Simulation summary

## Al2O3, recoiling O atom, corundum structure, bonded to 4 Al, 190-atom cell at 0 K, kicked along [-0.2 -0.8 1 -0.17], 61° from pointing at a bonded neighbour, on a line that passes 0.9 Å from the Al atom 3.1 Å ahead, one trajectory after a recoil of 24.8 eV
r2SCAN molecular dynamics results
potential energy relative to the perfect crystal at 2.62 fs: 1.53 eV
potential energy relative to the perfect crystal at 3.97 fs: 3.19 eV
potential energy relative to the perfect crystal at 6.12 fs: 6.50 eV
potential energy relative to the perfect crystal at 8.5 fs: 10.57 eV
potential energy relative to the perfect crystal at 12.48 fs: 15.06 eV
potential energy relative to the perfect crystal at 18.43 fs: 16.31 eV

## cleavage of iodine from surface-bound SiCl₂I, with SiCl₂ and I both staying adsorbed, on C54-TiSi₂(111) terminated by silicon
harmonic transition-state theory on RPBE//rev-vdW-DF2 results
log10 kf(200 °C) in s⁻¹: 12.0
log10 kf(300 °C) in s⁻¹: 12.1
log10 kf(400 °C) in s⁻¹: 12.2
300 °C reverse rate constant per site at unit coverages, log10(k/s⁻¹): 10.4

## TiHCl3 adsorbed on Al-terminated Al3Ti(110)
rev-vdW-DF2 results
shortest adsorbate-surface Ti-Ti bond length: 2.72 Å
nearest surface Al distance from adsorbate Ti: 2.82 Å
nearest surface Al distance from adsorbate Cl: 2.34 Å
nearest surface Al distance from adsorbate H: 1.73 Å
max. Ti-Cl bond length (adsorbate): 2.46 Å
Ti–H bond length in the adsorbate: 1.86 Å

## SiFCH₃/NiSi(010) (Ni/Si-terminated, axis convention b < a < c)
RPBE//rev-vdW-DF2 results
remark: the same calculation in rev-vdW-DF2 missed its lab check
formation energy (gas-phase reference states: CH₄, SiH₄, HF, H₂): -1.23 eV

## the reaction AlI* → Al* + I* on Al-terminated θ-CuAl2(001)
rev-vdW-DF2 results
remark: this method puts whole depositions too far uphill
ΔrE for separately adsorbed species: -0.23 eV

## unsupported (100) nanosheet comprising 4 cationic layers of m-ZrO₂ (P21/c), before adsorption
r2SCAN+rVV10 results
remark: not checked against measurements
surface stress fxx (x along the 5.23 Å cell edge, tensile > 0): 0.64 N/m
surface stress f⊥ (perpendicular to the 5.23 Å cell edge, positive for tension): -0.64 N/m
abs. shear surface stress (along the 5.23 Å cell axis): 0.00 N/m

## gas-phase dissociative electron attachment e⁻ + OSiMe3 → Si(O)Me2⁻ + CH3, parent molecule: trimethylsiloxyl radical
CCSD(T)//ωB97X-D3(BJ) results
remark: not checked against measurements
reaction threshold energy from thermochemistry at 0 K: 0.64 eV

## the reaction CCCHCHCHCHCHO* + O* → CCCHCHCHCHCO* + OH* on Cu(111)
r2SCAN+rVV10//rev-vdW-DF2 results
remark: not checked against measurements
ΔrE for separately adsorbed species: 0.34 eV

## elementary step OOH* + * → OH* + O* on Ru(0001)
r2SCAN+rVV10//rev-vdW-DF2 results
remark: not checked against measurements; a bond is so stretched that an adsorbate may be little more than its pieces
ΔrE for separately adsorbed species: -4.20 eV

## gaseous NH3, name: ammonia
r2SCAN-D4//ωB97X-D3(BJ) results
adiabatic ionisation potential (AIP): 9.93 eV

## boron carbide (Cm), C-site Sn, substitutional 2a site bonded to 6 B, mean bond length at the site 1.74 Å, atoms exchanged with the pure elemental phases
rev-vdW-DF2 with HSE06 band edges results
remark: not converged with the cell's size; not checked against measurements
E_form (EF at midgap): 5.98 eV
stable charge state q at midgap EF: 0.00 e

## CsCl-type ruthenium aluminide, Ru-site W
PBEsol results
remark: not checked against measurements
ΔE^f (hydrostatic, ΔV/V0 = -1.5%): 88 meV
ΔE^f (hydrostatic, ΔV/V0 = +1.5%): -85 meV
ΔEf at -2% biaxial strain in the (001) plane: 117 meV
ΔEf at +2% biaxial strain in the (001) plane: -128 meV
ΔE^f (σ ∥ [100], ε = -1%): 20 meV
ΔE^f (σ ∥ [100], ε = +1%): -21 meV

## AlZr (Cmcm), off-stoichiometric, +0.2 at.% Zr
PBEsol + transition-state theory with r2SCAN vibrations results
remark: the same calculation in r2SCAN missed its lab check on diffusion in compounds; a lower path may exist
activation energy for net-transport (non-tracer) diffusion of whole formula units along the c axis at 300 °C: 2.55 eV
base-10 logarithm of the formula-unit diffusion coefficient for net, non-tracer transport parallel to c, in cm²/s, at 100 °C: -37.6
base-10 logarithm of the formula-unit diffusion coefficient for net, non-tracer transport parallel to c, in cm²/s, at 300 °C: -25.6
base-10 logarithm of the formula-unit diffusion coefficient for net, non-tracer transport parallel to c, in cm²/s, at 400 °C: -22.3

## zinc telluride (F4̄3m), Br solute atom at an Te lattice site, coherent TB on (111),, rotational twin, charge state +1
r2SCAN results
Bader charge on Br at the site closest to the fault plane: -0.61 e
nearest-neighbour distance of Br at the site closest to the fault plane: 2.804 Å
net atomic charge of Br from Bader analysis, far from the fault: -0.61 e
dNN(Br) far from the fault: 2.806 Å

## δ-Ga₃Ni₅, structure optimized with r2SCAN, axes chosen so that b > a > c
PBEsol results
resistivity–mean free path product for transport along a, constant-λ approximation: 11.2 ×10⁻¹⁶ Ω m²
ρ₀λ product along b (constant mean free path approximation): 15.9 ×10⁻¹⁶ Ω m²
product of bulk resistivity and electron mean free path for current along c, with constant mean free path: 12.4 ×10⁻¹⁶ Ω m²
constant-mean-free-path ρλ (harmonic mean over the three principal axes): 12.9 ×10⁻¹⁶ Ω m²

## wurtzite zinc oxide, Zn-site P, charge +3, C3v symmetry, local vibrational mode: the 2nd highest of 3 found about its light atoms, mainly a stretch of O-P
HSE06 at r2SCAN's lattice results
remark: its lab check passed, but had no case like this; further local modes may be missing
ν_harm: 954 cm⁻¹

## phosphosilicate glass (PSG) with P:Si = 1:8 (Si₃₂P₄O₇₄ model), reaction Si-O + HF → Si-F + H-O of one molecule with one Si-O bond, for cleavage of one 1.63 Å bond selected for a low transition-state energy, where the attacked Si has 4 O neighbors and the departing O has 2 Si neighbors, with an Si–O–Si angle of 127°
PBE0-D3(BJ) on r2SCAN+rVV10 geometries results
remark: the same calculation in r2SCAN+rVV10 missed its lab check on reaction energies; the glass is a bond-switching model
ΔE_rxn (vs. free molecule + empty glass, negative = favourable): -0.38 eV

## Si(100)-(2×1) with H-Si-Si-H surface dimers (one H per dimer atom), bis(cyclopentadienyl)dimethylhafnium adsorbed, slab cell with a surface area of 1.18 nm²
transition-state theory on optB88-vdW//r2SCAN+rVV10 results
remark: not checked against measurements
log10 k_des (k_des in s⁻¹) for desorption of the intact molecule at 150 °C: 10.2
log10 k_des (k_des in s⁻¹) for desorption of the intact molecule at 250 °C: 11.6
log10 k_des (k_des in s⁻¹) for desorption of the intact molecule at 350 °C: 12.5
log10 k_des (k_des in s⁻¹) for desorption of the intact molecule at 450 °C: 13.2

## gaseous MoO3, name: molybdenum trioxide
binary-encounter-Bethe (BEB) theory on Hartree-Fock orbitals with an ωB97M-V threshold results
remark: not checked against measurements; Hartree-Fock's electronic state may differ from DFT's
Maxwellian-averaged ionization rate coefficient at an electron temperature of 2 eV: 6.5e-17 m³/s
Maxwellian-averaged ionization rate coefficient at an electron temperature of 3 eV: 7.6e-16 m³/s
Maxwellian-averaged ionization rate coefficient at an electron temperature of 5 eV: 6.5e-15 m³/s
Maxwellian-averaged ionization rate coefficient at an electron temperature of 10 eV: 4.2e-14 m³/s

## amorphous In-Zn-O with In:Zn = 1:5, O atom (neighbours Zn at 1.93 Å (which has 4 O), Zn at 2.00 Å (4 O), In at 2.10 Å (5 O), Zn at 2.16 Å (5 O); 2.53 Å from the defect) at an O vacancy (charge +2; the missing O was bonded to 3 In and 2 Zn; nearest metals In at 2.5 Å, In at 2.5 Å, Zn at 2.5 Å, In at 2.6 Å and Zn at 2.7 Å)
HSE06 ΔSCF on r2SCAN geometries results
remark: not checked against measurements; a learned potential made the glass; without the cell's charged background, about 0.2 eV higher per unit of positive charge
O 1s core-level shift (CLS) from the mean O binding energy in the pristine film: 0.26 eV

## amorphous Si3N4 with 4.3 NH2 and 4.3 NH per nm², reaction N-H* + HfCp2Me2 → N-Hf(C5H5)2Me* + CH4 (HfCp2Me2 = bis(cyclopentadienyl)dimethylhafnium) at a full inhibitor layer of acetic acid (bound by AcOH + NH2* → C2H3O2* + NH3; 4.3 per nm²), less one molecule per cell,, 1.16 nm² cell, gas at 10 Pa
transition-state theory on ωB97M-V//r2SCAN+rVV10 results
remark: not checked against measurements; its edge-sharing tetrahedra may be unusually reactive; one patch of a glass that a learned potential made; the slab has a lower form; with estimated vibrations
Ea(from adsorbed state, 250 °C) in the Arrhenius rate law: 1.58 eV
log10(k/s⁻¹) from the adsorbed state at 250 °C: -4.7
lg(k_rev/s⁻¹), T = 250 °C: -11.0
log10 of the desorption rate constant of the gaseous product in s⁻¹ at 250 °C: 12.9
log10 of the reaction probability at 250 °C: -13.4

## W(110) (clean surface), ordered monolayer of the thiol C11H22S (R-SH → RS* + ½ H2, R = undec-10-enyl), 1-molecule cell, 3.54 molecules/nm²
optB88-vdW on rev-vdW-DF2 geometries results
remark: not checked against measurements; noisy by about 0.05 eV
bare-substrate work function: 5.05 eV

## Mo growth on Mo(110) by thermal ALD, half-cycle A: MoI₄, half-cycle B: (CH₃)₃CNH₂, doses: 10 Pa for 2 s then 100 Pa for 10 s, with 5 s purges
a mean-field microkinetic model on rev-vdW-DF2 (worse than guessing on published processes) results
remark: this model missed its lab check; by-products leave only because the model's crowding weakens their binding; unlimited, CVD-like growth from an endless supply of gas
net Mo gain per ALD cycle at a substrate temperature of 300 °C: 2.1 atoms/nm²

## gaseous aniline, N atom (bonded to 2 H and C), isolated-molecule calculation
PBEsol ΔSCF on r2SCAN+rVV10 geometries results
vacuum-referenced N 1s core-level binding energy calibrated against one experimental peak: 405.31 eV
N 1s chemical shift referenced to the nitrogen atom bonded to 3 H in the free NH₃ molecule: -0.21 eV